{"compound": "CaNi2As2", "space_group": "I4/mmm", "method": "LDA", "electronic density of states near the Fermi level (within about 0.2 eV) [states/eV per atom]": 0.475}
{"compound": "PdNiSi2", "space_group": "P21/m", "method": "PBEsol", "electronic density of states near the Fermi level (within about 0.2 eV) [states/eV per atom]": 0.326}
{"compound": "Heusler NbRu2Al(110)", "system": "6.4 Å film", "method": "vdW-DF-cx", "electronic density of states near the Fermi level (within about 0.2 eV) [states/eV per atom]": 0.756}
{"compound": "WMo2", "space_group": "Fmmm", "method": "PBEsol", "electronic density of states near the Fermi level (within about 0.2 eV) [states/eV per atom]": 0.573}
{"compound": "Ta2NbTe6", "space_group": "C2/m", "system": "(010) surface, 7.2 Å film", "method": "PBEsol", "electronic density of states near the Fermi level (within about 0.2 eV) [states/eV per atom]": 0.553}
{"compound": "niobium(IV) oxide (NbO2)", "space_group": "P63/mmc", "system": "two-dimensional (2D) nanosheet, 1 layer", "method": "LDA", "electronic density of states near the Fermi level (within about 0.2 eV) [states/eV per atom]": 0.721}
{"compound": "PdZnAl4(100)", "space_group": "I422", "system": "6.2 Å film", "method": "r2SCAN", "remark": "doubtful", "electronic density of states near the Fermi level (within about 0.2 eV) [states/eV per atom]": 0.459}
{"compound": "1T-niobium disulphide", "system": "two-dimensional (2D) nanosheet, 1 layer", "method": "PBEsol", "electronic density of states near the Fermi level (within about 0.2 eV) [states/eV per atom]": 0.608}
{"compound": "HfNbC2", "space_group": "P4/mmm", "system": "(110) surface, 9.1 Å film", "method": "r2SCAN", "electronic density of states near the Fermi level (within about 0.2 eV) [states/eV per atom]": 0.223}
{"compound": "PtNiAl3", "system": "thin (11-20)-oriented layer, about 8 Å thick, with Co for the outermost Al", "method": "r2SCAN", "electronic density of states near the Fermi level (within about 0.2 eV) [states/eV per atom]": 0.492, "spin polarization ratio near the Fermi energy [%]": -37.25, "highest spin magnetic moment among all atomic sites [μ_B]": 2.049}
{"compound": "Fe3Ni(110)", "space_group": "Fm-3m", "system": "7.9 Å film", "method": "LDA", "electronic density of states near the Fermi level (within about 0.2 eV) [states/eV per atom]": 1.127, "spin polarization ratio near the Fermi energy [%]": -55.75, "highest spin magnetic moment among all atomic sites [μ_B]": 2.824}
{"compound": "Ti9Se2(010)", "space_group": "Pbam", "system": "15.3 Å film", "method": "PBEsol", "electronic density of states near the Fermi level (within about 0.2 eV) [states/eV per atom]": 1.288}
{"compound": "InSn(010)", "space_group": "C2/m", "system": "8.5 Å film", "method": "WC", "electronic density of states near the Fermi level (within about 0.2 eV) [states/eV per atom]": 0.604}
{"compound": "hexagonal diamond elemental tin", "space_group": "P63/mmc", "method": "rSCAN", "remark": "doubtful", "electronic density of states near the Fermi level (within about 0.2 eV) [states/eV per atom]": 0.022}
{"compound": "SnBi", "space_group": "Cmce", "system": "(001) surface, 13.0 Å film", "method": "PBE+D3", "remark": "doubtful", "electronic density of states near the Fermi level (within about 0.2 eV) [states/eV per atom]": 0.505}
{"compound": "AgCuAl2(110)", "space_group": "P4mm", "system": "9.9 Å film", "method": "PBEsol", "electronic density of states near the Fermi level (within about 0.2 eV) [states/eV per atom]": 0.439}